Q: What does HSE06 give for an O vacancy in amorphous InGaZnO4 (cooled at 3 K/ps) (mean over 3 sites with 3 In around the O site, Fermi level at the conduction band minimum, against ½O2) (remark: a learned potential made the glass; not checked against measurements)?
A: The defect formation energy, q = +2 is 3.47 eV.

Q: What does rev-vdW-DF2 give for CH₃C(CH)CH₂ on N/Ti-terminated TiN(100) (remark: this method missed its lab check)?
A: The formation energy relative to CH₄(g) and H₂(g) is 4.40 eV.

Task: estimate the rev-vdW-DF2 result for MoHCl4 adsorbed on Mo(110) (remark: this method missed its lab check; some starts fell apart, so it may be short-lived).
Answer: reaction energy of formation from solid molybdenum, gaseous HCl and gaseous H₂ -5.80 eV

Q: What does rev-vdW-DF2 give for Mo((CH3)3CN)2(CH3NCH2)(N(CH3)2) adsorbed on Si-terminated hexagonal MoSi2(10-11) (remark: this method missed its lab check)?
A: The formation energy ΔEf with respect to solid molybdenum and gaseous CH₄, NH₃ and H₂ is 8.02 eV.

Task: estimate the HSE06 (relaxed in HSE06) result for an interstitial H2 molecule in amorphous In-Zn oxide (In:Zn = 5:1) (mean over sites beside voids, Fermi level at the conduction band minimum, against H2 gas) (remark: a learned potential made the glass; not checked against measurements).
Answer: E_f(intact H₂, q = 0) 0.24 eV

Q: What does rev-vdW-DF2 give for AlH(dmap) adsorbed on Al/Ni-terminated NiAl(110) (dmap: 1-dimethylamino-2-propoxide) (remark: this method missed its lab check)?
A: The ΔEf (vs. Al(s), CH₄(g), H₂O(g), NH₃(g), H₂(g)) is 1.63 eV.

Task: estimate the HISS result for N occupying the oxygen site in amorphous 1:4:1 In-Ga-Zn oxide (on a threefold O site with Ga (1.83, 1.87 Å) and In (2.25 Å) neighbors in the defect-free host, Fermi energy at the conduction band edge, with respect to ½N₂ and ½O₂) (remark: a learned potential made the glass; not checked against measurements, and a related check on crystals missed; a single hole may be bound too weakly; one site in one model).
Answer: defect formation energy, q = 0 4.67 eV

Q: What does r²SCAN give for N occupying the oxygen site in amorphous 1:1:2 In-Ga-Zn oxide (relative to half a molecule each of N₂ and O₂, electron chemical potential at the CBM, O site with original nearest neighbours Zn at 1.97, 2.07 Å and In at 2.13, 2.29 Å) (remark: a learned potential made the glass; not checked against measurements, and a related check on crystals missed; one site in one model)?
A: The defect formation energy, q = +1 is 5.98 eV and the defect formation energy, q = -1 is 4.12 eV.

Q: What does RPBE on r2SCAN geometries give for a neutral V_Ta center in N₃Ta₄ (#139) (alloy with ordered site occupancies) (remark: not checked against measurements)?
A: The formation energy referenced to bulk Ta is 0.40 eV.

Q: What does RPBE//rev-vdW-DF2 give for RhCl adsorbed on Rh(211) already carrying 5.6 CO adsorbates per square nanometre (surface cell area 1.07 nm²) (remark: the same calculation in rev-vdW-DF2 missed its lab check on clean surfaces)?
A: The reaction energy of formation from solid rhodium, gaseous HCl and gaseous H₂ is -0.03 eV and the change in adsorption energy relative to the clean surface (positive = weaker binding) is 0.73 eV.

Q: What does optB88-vdW//rev-vdW-DF2 give for the CHCHCCCH₂CHC adsorbate on Ir(111) (remark: the same calculation in rev-vdW-DF2 missed its lab check)?
A: The formation energy relative to CH₄(g) and H₂(g) is 6.43 eV.

Q: What does optB88-vdW//rev-vdW-DF2 give for CH₃C(CH₂)NCCHN on Ni-terminated δ-Ni₂Si(100), axes b < a < c (remark: the same calculation in rev-vdW-DF2 missed its lab check)?
A: The E_form (ref. CH₄(g), NH₃(g), H₂(g)) is 5.86 eV.

Task: estimate the r2SCAN+rVV10//rev-vdW-DF2 result for O* on Si-terminated CoSi₂(111) with CO* preadsorbed at a coverage of 3.6 nm⁻² (surface cell area 1.12 nm²) (remark: the same calculation in rev-vdW-DF2 missed its lab check on clean surfaces).
Answer: formation energy relative to H₂O(g) and H₂(g) -0.20 eV and change in adsorption energy relative to the clean surface (positive = weaker binding) -0.07 eV

Q: What does r²SCAN give for N occupying the oxygen site in amorphous 1:1:4 In-Ga-Zn oxide (n-type limit (EF at the CBM), ½N₂ and ½O₂ reservoirs, O site with pre-defect bonds Zn–O 1.87, 1.92, 1.93 Å and In–O 2.24 Å) (remark: a learned potential made the glass; not checked against measurements, and a related check on crystals missed; a single hole may be bound too weakly; one site in one model)?
A: The defect formation energy, q = 0 is 4.69 eV.

Q: What does rev-vdW-DF2 give for CHOH on Al/Co-terminated CoAl(110) (remark: this method missed its lab check; some starts fell apart, so it may be short-lived)?
A: The E_form (ref. CH₄(g), H₂O(g), H₂(g)) is 1.24 eV.

Task: estimate the HSE06 result for O-site vacancy in 1:1 In:Zn amorphous oxide (cation atomic ratio) (mean of 3 O sites, each with 1 In + 2 Zn nearest neighbours, EF = CBM, against ½O₂) (remark: a learned potential made the glass; not checked against measurements).
Answer: defect formation energy, q = +2 3.04 eV

Task: estimate the RPBE//rev-vdW-DF2 result for Mo/N-terminated β-Mo₂N(001) with adsorbed Mo(HBr)NBr (remark: the same calculation in rev-vdW-DF2 missed its lab check; some starts fell apart, so it may be short-lived).
Answer: formation energy ΔEf with respect to solid molybdenum and gaseous HBr, NH₃ and H₂ -0.44 eV

Task: estimate the HISS result for a-Ga₂O₃ with interstitial O (at a site where it rests at charge 0 as a peroxide ion, with O bonded to Ga at 2.14 Å, Ga at 2.16 Å, and O bonded to Ga at 1.84 Å, Fermi level at the conduction band minimum, against ½O2) (remark: a learned potential made the glass; not checked against measurements, and a related check on crystals missed; a single hole may be bound too weakly; one site in one model).
Answer: defect formation energy, q = -1 -1.18 eV

Task: estimate the rev-vdW-DF2 result for SiF2N(CH3)2 adsorbed on Si-terminated C49-TiSi2(021) (axes a < c < b) (remark: this method missed its lab check).
Answer: E_f vs. CH₄(g), NH₃(g), SiH₄(g), HF(g) and H₂(g) -2.13 eV

Task: estimate the r²SCAN result for N occupying the oxygen site in amorphous 1:2:1 In-Ga-Zn oxide (on a threefold O site with Ga (1.84, 1.87 Å) and Zn (2.33 Å) neighbors in the defect-free host, Fermi energy at the conduction band edge, with respect to ½N₂ and ½O₂) (remark: a learned potential made the glass; not checked against measurements, and a related check on crystals missed; a single hole may be bound too weakly; one site in one model).
Answer: defect formation energy, q = 0 4.35 eV

Q: What does HSE06 (relaxed in HSE06) give for O interstitial in amorphous In-Zn-O (In:Zn = 2:1) (incorporated as peroxide when the defect charge is 0, one O forming bonds of 2.11 and 2.23 Å to In, the other of 1.97 Å to Zn and 2.20 Å to In, Fermi level at the CB minimum, chemical potential set by ½O₂) (remark: a learned potential made the glass; not checked against measurements, and a related check on crystals missed; one site in one model)?
A: The defect formation energy, q = 0 is 0.71 eV, the defect formation energy, q = -1 is 0.70 eV and the defect formation energy, q = -2 is -0.06 eV.

Task: estimate the optB88-vdW//rev-vdW-DF2 result for Ru* on Ru(0001) in the presence of 5.9 preadsorbed I* per nm² (surface cell area 1.02 nm²) (remark: the same calculation in rev-vdW-DF2 missed its lab check on clean surfaces).
Answer: formation energy relative to Ru(s) 1.41 eV and change in adsorption energy relative to the clean surface (positive = weaker binding) 0.15 eV

Q: What does optB88-vdW//rev-vdW-DF2 give for SiCl surface species on a TaSi₂(101̄2) slab with silicon termination (remark: the same calculation in rev-vdW-DF2 missed its lab check)?
A: The E_form (ref. SiH₄(g), HCl(g), H₂(g)) is -1.46 eV.

Q: What does RPBE//rev-vdW-DF2 give for CuCp adsorbed on Al-terminated θ-CuAl2(001) (remark: the same calculation in rev-vdW-DF2 missed its lab check)?
A: The reaction energy of formation from solid copper, gaseous CH₄ and gaseous H₂ is 6.23 eV.